MACE-MPA-0 (machine-learned potential) gives Pb2BiTaO6 (Amm2, #38) (-0.5% biaxial strain parallel to (001)) an energy relative to the unstrained cell of 0.314 meV/atom and a mean in-plane stress, positive in tension of -0.576 GPa.
PET-OMat-S+D3(BJ) (machine-learned potential) gives trigonal tellurium (P3_221, #154) (uniaxially strained by -3% along [1-100]) an energy relative to the unstrained cell of 0.572 meV/atom and a uniaxial stress, positive in tension of -0.165 GPa.
DFT (PBE) gives LuScSi2O7 (C2, #5) (ε = -2.25% along [100], all other strain components zero) (remark: doubtful) an energy relative to the unstrained cell of 6.146 meV/atom.
r2SCAN meta-GGA gives rutile TiO2 (P42/mnm) (+4.5% uniaxial strain along [110]) an energy relative to the unstrained cell of 23.93 meV/atom and a uniaxial stress, positive in tension of 16.22 GPa.
DFT (PBEsol) gives HgZnSe2 (P3m1, #156) (uniaxially strained by +1.2% along [1-100]) an energy relative to the unstrained cell of 0.445 meV/atom and a uniaxial stress, positive in tension of 0.574 GPa.
DFT (PBE) predicts that Ag3AuIn4N4I4 (C2, #5) (uniaxially strained by -1.2% along [010]) has an energy relative to the unstrained cell of 0.544 meV/atom and a uniaxial stress, positive in tension of -0.521 GPa.
MACE-MPA-0 (machine-learned potential) predicts that W3GeSi5 (Fmm2) (-3% uniaxial strain along [001]) has an energy relative to the unstrained cell of 22.24 meV/atom and a uniaxial stress, positive in tension of -17.37 GPa.
PET-MAD-S 1.6+D3(BJ) (machine-learned potential) predicts that Be4I5Br3 (P1, #1) (-1.5% equibiaxial strain in (001), other strain components zero) has an energy relative to the unstrained cell of 1.184 meV/atom and a mean in-plane stress, positive in tension of -0.410 GPa.
MACE-MPA-0 (machine-learned potential) gives WMoO6 (P2_1/m, #11) (uniaxially strained by -1.5% along [001]) an energy relative to the unstrained cell of 1.552 meV/atom and a uniaxial stress, positive in tension of -2.232 GPa.
MACE-MPA-0 (machine-learned potential) predicts that MnFe7B4 (Cmm2, #35) (+2.4% biaxial strain parallel to (001)) has an energy relative to the unstrained cell of 14.20 meV/atom and a mean in-plane stress, positive in tension of 10.07 GPa.
DFT (PBEsol) predicts that tetragonal perovskite PTO (-1.5% biaxial strain parallel to (110)) has an energy relative to the unstrained cell of 4.010 meV/atom and a mean in-plane stress, positive in tension of -3.158 GPa.
PBEsol+D3(BJ) gives Janus SnSSe (P3m1) (-1% biaxial strain in the (0001) plane) an energy relative to the unstrained cell of 2.047 meV/atom and a mean in-plane stress, positive in tension of -1.405 GPa.
PET-OMat-S (machine-learned potential) predicts that a 2D form of Cd2AsBr (uniaxially strained in-plane by +2.4%, normal to a shortest lattice vector, remaining dimensions unchanged) has an energy relative to the unstrained cell of 3.112 meV/atom and a uniaxial stress, positive in tension of 0.921 N/m.
DFT (PBEsol) gives CuZn2GaS4 (I-42m, #121) (uniaxially strained by -0.75% along [001]) an energy relative to the unstrained cell of 0.215 meV/atom and a uniaxial stress, positive in tension of -0.457 GPa.
DFT (PBEsol) predicts that orthorhombic MgGeN2 (Pna21) (+0.75% biaxial strain in the (001) plane) has an energy relative to the unstrained cell of 1.273 meV/atom and a mean in-plane stress, positive in tension of 2.432 GPa.
GFN1-xTB (tight binding) predicts that WSSe (P-3m1, #164) (uniaxially strained by +1.5% along [11-20]) has an energy relative to the unstrained cell of 2.252 meV/atom and a uniaxial stress, positive in tension of 2.623 GPa.